- ZnGa2SiN4 (Pmn21): r2SCAN incompressibility 206 GPa